{"formula": "trigonal SnInBaH", "sg": "P3m1, #156", "xc": "r2SCAN", "volume per atom [Å³ per atom]": 26.8}